formula; symmetry; system; theory; lowest zone-center optical phonon frequency (negative if imaginary) [cm^-1]
TiTaRu2; P4/mmm; +2% uniaxial strain along [001]; DFT-PBE; 113.2